First-principles data

formula, space group, lab value, functional, result
hexagonal RbNiF3, P6_3/mmc, saturation magnetisation 0.125 T, r2SCAN+U, J_s 0.11 T
Ag4SiO4, P42/n, -, HSE06 hybrid DFT, calculated bandgap energy 1.85 eV
C11H14N2OS, P-1, -, r2SCAN+rVV10, ΔE_f -0.16 eV per atom
Sr2PtSnO6, P2_1/c, -, r2SCAN meta-GGA, average Bader volume per Sr atom 15.5 Å3; average Bader volume per Pt atom 12.3 Å3; average Bader volume per Sn atom 9.6 Å3; average Bader volume per O atom 12.6 Å3
CaAu3, P6_3/mmc, -, r2SCAN meta-GGA, principal component of the electric field gradient at the calcium site -0.72 ×10²¹ V/m²; Ca quadrupolar asymmetry parameter η_Q 0.00; magnitude of the Ca quadrupole coupling constant 0.714 MHz; Ca NQR frequency ν_NQR (highest line) 0.153 MHz
C18H12CoN2S2, P2_1/c, -, r2SCAN+rVV10, elastic tensor component C46 1.7 GPa
VAl12, Im-3, -, r2SCAN meta-GGA, volume-specific absorption cross-section σ_abs/V of a small sphere in H₂O (400–700 nm) 6.7 μm²/μm³; volume-specific absorption cross-section σ_abs/V of a small sphere in H₂O (700–1350 nm) 2.1 μm²/μm³
SrGeO2S, Cmcm, -, r2SCAN meta-GGA, effective mass of electrons 0.43 m_e